Crystal	Symmetry	Case	Theory	Remark	Result
H interstitial in amorphous Sn-Zn-O (Sn:Zn = 1:2)	-	q = -1, H–Sn = 1.80 Å, H–Zn = 2.20 Å, nearest O at 2.46 Å from H	r²SCAN	a learned potential made the glass; this method's wavenumbers just missed their lab check	highest harmonic vibrational frequency of H 1564 cm^-1; QTAIM charge of H -0.43 e
single Ti adatom on α-cristobalite SiO2(101) with 4.9 F per nm²	-	unreacted with the surface	HSE06+D3(BJ)//r2SCAN+rVV10	the same calculation in r2SCAN+rVV10 missed its lab check; rests on an intact structure that is metastable against reacting with the surface	E_b = E_slab + E_atom − E_slab+atom 0.37 eV
bare, unpassivated (110) RuAl	-	surface Ru atom (bonded to H, 6 Al and 4 Ru, and to Si of the adsorbate; 0.1 Å above the adsorbate-free surface's top heavy atom; one of 2 alike) beside reacted SiH3(NEt2) (split into C4H11NSi (on Al and Ru) and 2 × H (on Ru)), adsorbate coverage of 1.00 per nm²	PBEsol ΔSCF on r2SCAN+rVV10 geometries	its lab check passed, but had no case like this; its calibration, in a metal, may not carry over; other products may be lower	Ru 3d5/2 core-level binding energy relative to E_F (calibrated against one experimental peak) 278.93 eV
O vacancy near the interface of monoclinic HfO2(001) on amorphous SiO2	-	2.2 Å into the amorphous SiO2 from interface 1, total charge 0, reaction: among the atoms of Si-Si + HF, a step that breaks Hf-F, O-Si, Si-F, Si-O and Si-H and forms Si-H and Si-F	HISS + transition-state theory with a kT/h prefactor	one path at one site in one model; a more direct path may be much lower; not checked against measurements	log10(k_f/s⁻¹) with zero-point energy correction at 125 °C -18.9; log10(k_f/s⁻¹) with zero-point energy correction at 400 °C -5.7; decadic logarithm of the ZPVE-corrected rate constant of the reverse reaction in s⁻¹ at 125 °C 7.5; decadic logarithm of the ZPVE-corrected rate constant of the reverse reaction in s⁻¹ at 400 °C 10.0
gas-phase dissociative electron attachment e⁻ + TaCl5(PMe3) → TaCl5⁻ + PMe3	-	-	r2SCAN-D4//ωB97X-D3(BJ)	not checked against measurements	thermochemical onset at 0 K -0.98 eV
cubic InAs (indium monoarsenide)	F-43m	Li occupying an interstitial site at an APB on the (110) plane, after in-plane rigid-body translation from the ideal configuration, in the +1 charge state	r²SCAN	-	Bader charge of Li at the lowest-energy site in the fault 0.88 e; d_min(Li–X) at the minimum-energy site in the fault, X = any neighbouring atom 2.614 Å; Q_Bader(Li), far from the fault 0.88 e; Li nearest-neighbour distance far from the fault plane 2.626 Å
wurtzite Al0.67Sc0.33N with Ga on 8.33% of the cation sites	-	(0001) film at +2% biaxial strain, one quasi-random Al28Sc16Ga4N48 cell	r2SCAN+rVV10	-	effective coordination number of N 3.8; mean bond distance of N to its bonded neighbours 1.966 Å
RuCp2 adsorbed on TiN(111), with a full layer of O in the places of the next N, and H on one O in three	-	coverage 1.08 per nm², intact	r2SCAN+rVV10	not checked against measurements; an idealized termination	electronic adsorption energy ΔE_ads, exothermic negative -0.94 eV
CHCO* fragmentation step giving CH* + CO* on an Mo(111) slab	-	-	rev-vdW-DF2	not checked against measurements	reaction energy at infinite separation of the adsorbed species 0.27 eV
Si(100)-(2×1), with one Cl on each dimer atom	-	reaction Cl* + SiHCl3 → H* + SiCl4, 1.18 nm² cell, gas at 10 Pa	transition-state theory on HSE06-D3(BJ)//r2SCAN+rVV10	r2SCAN+rVV10 missed its lab check on sticking probabilities	common logarithm of the net per-site reaction rate in s⁻¹ at 150 °C, competition from other reactions ignored -19.6; common logarithm of the net per-site reaction rate in s⁻¹ at 250 °C, competition from other reactions ignored -16.0; common logarithm of the net per-site reaction rate in s⁻¹ at 350 °C, competition from other reactions ignored -13.4; common logarithm of the net per-site reaction rate in s⁻¹ at 450 °C, competition from other reactions ignored -11.6
decomposition of surface-bound C2H2 to surface-bound CHC and hydrogen adatom on Pt(111)	-	-	rev-vdW-DF2	this method missed its lab check	transition-state energy relative to the adsorbed reactant 1.30 eV; transition-state level on the energy profile, with the gas-phase reactant as zero -1.41 eV
La in place of Hf paired with a vacancy of O at the head-to-tail 90° domain wall on (011) in polar orthorhombic (Pca21) Hf0.5Zr0.5O2	-	a twin that exchanges b and c, by the operation (a,c,b), cations ordered in planes that alternate along a, charge +1, defect at (0, 0, 0) and (0.25, -0.25, -0.25) of the non-polar parent's cell, 3-fold O site, one defect per 75 Å² of wall, wall moving with oxygen staying in its cation tetrahedron	LDA on r2SCAN+rVV10 geometries	not checked against measurements; the periodic cell distorts the wall's potential step; the wall slides freely from some places; only estimated from the clean wall's barrier; uncorrected for its images' field, which can attract the wall	highest overall energy barrier for domain-wall motion past the defect in the easier direction 0.729 eV; overall energy barrier for the domain wall to pass the defect, harder direction 0.730 eV
trifluoroacetylacetone (enol) adsorbed on fluorinated monoclinic HfO2(-111), with 18.3 F per nm²	-	molecular adsorption, coverage 0.76 nm⁻²	r2SCAN+rVV10	not checked against measurements; the surface is metastable, as it has a lower form; a bond of the surface opens	electronic adsorption energy ΔE_ads, exothermic negative -1.31 eV
non-crystalline SiOCN with 11 atom % H (represented by Si40O40N18C10H14)	-	one N2 molecule, lowest-energy interstitial site of one cell, centre 2.93 Å from the nearest pristine host atom, shortest contact with the host N···H 2.34 Å, static configuration	r2SCAN+rVV10	the glass is a bond-switching model; for the intact gas, which may also react with the glass	largest harmonic wavenumber of the guest species with the host immobilized 2500 cm^-1; harmonic wavenumber ν̃ of the 2nd highest guest mode in a rigid glass matrix 90 cm^-1; 3rd highest harmonic frequency of the guest (host atoms fixed) 90 cm^-1; harmonic vibrational frequency of the guest's 4th highest mode with the glass atoms frozen 70 cm^-1; harmonic vibrational frequency of the guest's 5th highest mode with the glass atoms frozen 50 cm^-1
the reaction CHCHCHC* → CCHCHC* + H* on Ni(111)	-	-	RPBE//rev-vdW-DF2	-	transition-state energy relative to the adsorbed reactant 0.59 eV
amorphous multicomponent oxide with In, Ga and Zn cations in a mole ratio of 1:1:2	-	O atom (neighbours Ga at 1.89 Å (which has 4 O), Zn at 1.98 Å (4 O), In at 2.03 Å (4 O)), defect-free, melt-quenched sample 4	r²SCAN	not checked against measurements; a learned potential made the glass	ΔE_B(O 1s, initial state) with respect to the pristine-film O average 0.36 eV